DFT results

| compound | symmetry | case | theory | remark | result |
|---|---|---|---|---|---|
| β-Si₃N₄ | - | V_Si–Oᵢ, charge +3, spin 1/2, about C1 symmetry, nucleus: Si with 4 N at 1.71 to 1.77 Å, 2.68 Å from the atom with the most spin | PBEsol on HSE06 geometries | - | net spin on the atom (in its Voronoi cell) 0.019 electrons |
| amorphous In₂O₃ | - | O atom (bonded to 4 In; 2.95 Å from the defect) (the lower in coupling of 2 such) at interstitial H (charge -1; as H on metal; nearest metals In at 1.8 Å, In at 1.9 Å, In at 2.8 Å, In at 2.9 Å and In at 3.5 Å) | HSE06 on r²SCAN geometries | such values missed their lab check; a learned potential made the glass; usually not the lowest form at this charge | quadrupole coupling C_Q of ¹⁷O -2.08 MHz |
| reaction [Rh(OH)₂(H₂O)₄]⁺(aq) ⇌ [Rh(OH)₃(H₂O)₃](aq) + H⁺(aq) | - | - | PBE0-D3(BJ)/SMD//B3LYP-D4 with no outer waters and a literature proton hydration energy | the same calculation in ωB97M-V/SMD missed its lab check; the method's mean absolute error on like measurements is 4.1 log units | pKa at 25 °C 7.1 |
| surface decomposition of COH* to CO* + H* on the Si termination of NiSi₂(111) | - | - | harmonic transition-state theory on r²SCAN+rVV10//rev-vdW-DF2 | the same calculation in rev-vdW-DF2 missed its lab check on barriers | log10 of the forward rate constant in s⁻¹ (200 °C) 8.5; log10 of the forward rate constant in s⁻¹ (300 °C) 9.2; log10 of the forward rate constant in s⁻¹ (400 °C) 9.8; log10 of the backward rate constant in s⁻¹ (300 °C, per site at unit coverages) -0.4 |
| gaseous HfF(OH)2 | - | name: fluorodihydroxohafnium | ωB97X-D3(BJ) | - | Hirshfeld charge on the Hf atom 0.72 e; Hirshfeld charge on the F atom -0.30 e; Hirshfeld charge on each hydroxo ligand -0.21 e; Hirshfeld spin population on the Hf atom 0.96; Hirshfeld spin population on the F atom 0.01; Hirshfeld spin population on each hydroxo ligand 0.02 |
| In substituting for one Sc atom at a depth of 0.2 Å in Al/Sc-terminated Al₃Sc(111) | - | In relaxes off the site | rev-vdW-DF2 | - | height of In above the clean surface's top atoms 0.70 Å; displacement of In from the lattice site 0.94 Å; distance from In to the nearest Al 3.02 Å; Bader charge of In -0.19 e; largest displacement of a host atom 0.11 Å |
| dissociation of adsorbed Mo(PF₃)₄ into adsorbed Mo(PF₃)₃ and PF₃ on the Si-terminated Mo₃Si(110) surface | - | - | rev-vdW-DF2 | this method missed its lab check | activation barrier from the adsorbed reactant 0.91 eV |
| gas-phase dissociative electron attachment e⁻ + Ta(NtBu)(NH2)3 → Ta(NH2)3 + NtBu⁻ | - | - | B2GP-PLYP-D3(BJ)//ωB97X-D3(BJ) | not checked against measurements | thermochemical threshold energy at 0 K 6.17 eV |
| SiH₂I/NiSi(111) with mixed Ni/Si termination | - | - | rev-vdW-DF2 | - | net Bader charge on the adsorbate -0.07 e; work function change on adsorption (one adsorbate per 1.16 nm²) 0.00 eV; highest harmonic wavenumber of the adsorbate 2154 cm-1 |
| reaction Ru(Me-amd)2* → Ru(CH3NC(CH3)NCH2)(Me-amd)* + H* on Ru(0001) | - | Me-amd: N,N'-dimethylacetamidinate | harmonic transition-state theory on rev-vdW-DF2 | this method missed its lab check on barriers | log10 of the forward rate constant in s⁻¹ (200 °C) 9.7; log10 of the forward rate constant in s⁻¹ (300 °C) 10.3; log10 of the forward rate constant in s⁻¹ (400 °C) 10.7; log10 of the backward rate constant in s⁻¹ (300 °C, per site at unit coverages) 5.5 |
| Si-Si bond cleavage in Si(SiH₃)F₂-SiH₃ (a cluster model of silicon) by OH⁻ in aqueous solution | - | 3 further explicit waters, etchant at 1 mol/L, an alternative to the lowest path found, associative path | LC-ωPBE-D3(BJ)/SMD//B3LYP-D4 | this method missed its lab check | Gibbs energy barrier at 25 °C (largest rise from the reactants or any minimum reached first) 61.2 kJ/mol |
| reaction Ni(acac)* → Ni(CH3C(O)CHC(CH2)O)* + H* on Ni(111) | - | acac: acetylacetonate | harmonic transition-state theory on rev-vdW-DF2 | this method missed its lab check on barriers | log10 of the forward rate constant in s⁻¹ (200 °C) 8.8; log10 of the forward rate constant in s⁻¹ (300 °C) 9.4; log10 of the forward rate constant in s⁻¹ (400 °C) 9.8; log10 of the backward rate constant in s⁻¹ (300 °C, per site at unit coverages) 7.1 |
| gas-phase dissociation FeCpCl(CO)⁻ → FeCp(CO)⁻ + Cl | - | - | ωB97M-V//ωB97X-D3(BJ) | not checked against measurements; a ground state's spin is unsure; spin-contaminated | dissociation energy at 0 K 4.57 eV |
| monoclinic ZrO2 | P21/c | Au on Zr's site | DD-RSH-CAM | - | distance from the Au atom to its nearest neighbour, O (charge +1) 1.93 Å; displacement of the Au atom from the lattice site (charge +1) 0.30 Å; distance from the Au atom to its nearest neighbour, O (charge -1) 1.94 Å; displacement of the Au atom from the lattice site (charge -1) 0.80 Å; distance from the Au atom to its nearest neighbour, O (charge -2) 2.06 Å; displacement of the Au atom from the lattice site (charge -2) 0.69 Å |
| Br⁻ + ZnH dissociation channel of isolated ZnHBr⁻ | - | - | ωB97M-V//ωB97X-D3(BJ) | not checked against measurements | dissociation energy at 0 K 1.13 eV |
| amorphous InGaZnO_x (In/Ga/Zn molar ratio 1/4/1) | - | In atom (neighbours O at 2.04, 2.08, 2.15, 2.19 and 2.38 Å; nearest metal Ga at 3.11 Å; 4.35 Å from the defect) at an O vacancy (charge +1; the missing O was bonded to 1 In and 2 Ga; nearest metals Ga at 1.8 Å, Ga at 1.9 Å, In at 2.2 Å, Ga at 3.0 Å and Ga at 3.2 Å) | DFT (r2SCAN) | a learned potential made the glass; this form is never the stable one in HSE06 | net s spin on the atom (in its PAW sphere) 0.002 electrons; net p spin on the atom (in its PAW sphere) 0.000 electrons; net d spin on the atom (in its PAW sphere) 0.000 electrons |
| ZnInGaO₄ | R3m, No. 160 | As_In center, ordered model, charge +2 | DFT-PBEsol | its small supercell probably lowers the symmetry | distance from As to O (the 4 nearest O) 1.91 Å; stretching force constant between As and O (the 4 nearest O) 4.1 eV/Å²; distance from As to O (the 5th nearest O) 1.91 Å; stretching force constant between As and O (the 5th nearest O) 3.8 eV/Å²; distance from As to O (the 6th nearest O) 1.93 Å; stretching force constant between As and O (the 6th nearest O) 2.9 eV/Å² |
| amorphous In-Ga-O with In:Ga = 3:1 | - | O atom (bonded to 2 In and 1 Ga; 2.35 Å from the defect) at an O vacancy holding one H (charge +1; as H on metal; the missing O was bonded to 3 In and 1 Ga; nearest metals Ga at 1.7 Å, In at 2.2 Å, In at 2.5 Å, Ga at 3.3 Å and In at 3.4 Å) | DFT (r2SCAN) | such values missed their lab check; a learned potential made the glass | quadrupole coupling C_Q of ¹⁷O 5.70 MHz; field-gradient asymmetry η 0.28 |
| the reaction CH2CH* + O* → CH2C* + OH* on W(110) | - | - | harmonic transition-state theory on rev-vdW-DF2 | this method missed its lab check on barriers | log10 of the forward rate constant in s⁻¹ (200 °C, per site at unit coverages) -3.2; log10 of the forward rate constant in s⁻¹ (300 °C, per site at unit coverages) -0.3; log10 of the forward rate constant in s⁻¹ (400 °C, per site at unit coverages) 1.7; log10 of the backward rate constant in s⁻¹ (300 °C, per site at unit coverages) 9.1 |
| Hf₀.₅Zr₀.₅O₂ in the tetragonal P42/nmc structure with Ga replacing 6.25% of the cations, charge-balanced by vacancies on 1.56% of the O sites | - | clamped to the polar phase's (001) plane at -3% biaxial strain, in its own lowest orientation, one quasi-random Hf15Zr15Ga2O63 cell | DFT (LDA) | the same calculation in r2SCAN+rVV10 missed its lab check | mean static permittivity (at fixed strain) 35.2; static permittivity normal to the film (at fixed strain, with its fourfold axis along the film's normal) 19.0; lowest principal static permittivity (at fixed strain) 18.9; middle principal static permittivity (at fixed strain) 38.7; highest principal static permittivity (at fixed strain) 48.0 |
| tetragonal P42/nmc ZrO₂ with Gd and Ta substituting 6.25% and 6.25% of the cations, respectively | - | stress-free, one quasi-random Zr28Gd2Ta2O64 cell | DFT (r2SCAN) | not checked against measurements | shortest edge of the pseudocubic cell 5.107 Å; middle edge of the pseudocubic cell 5.115 Å; longest edge of the pseudocubic cell 5.245 Å |
| gaseous W(NtBu)2H2 | - | - | PBE0-D3(BJ) | - | W-N distance (centre to ligand) 1.736 Å; W-H distance (centre to ligand) 1.733 Å; intrinsic atomic orbital charge on the central W 1.22 e; Bader charge on the central W 2.22 e |
| gas-phase abstraction WH2Cp2 + Cl → WHCp2 + HCl | - | - | PBE0-D3(BJ)//ωB97X-D3(BJ) | the same calculation in ωB97M-V missed its lab check on activation energies; the saddle lies below the separated products; strong spin-orbit coupling is left out | activation enthalpy at 298 K (from separated reactants, doublet path) -143.2 kJ/mol |
| the sublimation Mo2O2Cl8(s) → Mo2O2Cl8(g) | - | molecular crystal, space group P-1, 1 formula unit per primitive cell | rev-vdW-DF2 | this method missed its lab check on differences between like compounds; probably too high, as the crystal has no thermal expansion or disorder | sublimation entropy at 298 K and 1 bar 207 J/(mol K) |